DFT results

compound & space group & functional & electronic density of states near the Fermi level (within about 0.2 eV) [states/eV per atom] & spin polarization near EF [%] & highest spin moment of any atom [μB] \\
\hline
Pd3V & P63/mmc & r2SCAN & 0.684 & 62.68 & 1.405 \\
CoRh & P4mm & HSE06 & 0.549 & -50.12 & 2.273 \\